| crystal | symmetry | system | functional | remark | result |
|---|---|---|---|---|---|
| Si₃₂C₁₆O₄₈H₃₂ model of organosilicate glass (SiCOH) in which one bridge in four is CH₂ | - | one CO molecule, lowest-energy site in one cell, centered 3.36 Å from the nearest atom of the pristine glass, shortest contact C–H 2.92 Å | rev-vdW-DF2 on r2SCAN+rVV10 geometries | not checked against measurements; the glass is a bond-switching model | solution energy E_sol (gas-phase reference, negative = bound) -0.29 eV |
| cubic Rh (rhodium metal) | Fm3̄m | P–vacancy complex, P coordination: 12 Rh, incl. E_f(vacancy), P source: PH₃, H₂ released | PBEsol on rescaled r2SCAN geometries | not checked against measurements | E_sol (no ZPE) -0.46 eV |
| CuAl2 | I4/mcm | Ga on Al's site, rich limits set by the pure elements or spontaneous vacancies, ignoring other compounds | RPBE on r2SCAN geometries | not checked against measurements | solution energy of Ga under Cu-rich conditions, relative to bulk Ga -0.06 eV; solution energy of Ga under Al-rich conditions, relative to bulk Ga 0.17 eV |
| one extra Mo atom in 7% F fluorosilicate glass (SiOF) | - | charge q = +2, EF − E_VBM = Eg/2, mean of the per-cell minimum-energy sites | DD-PBE0 on r2SCAN geometries | not checked against measurements; the glass is a bond-switching model | dissolution energy with respect to a free Mo atom -1.52 eV |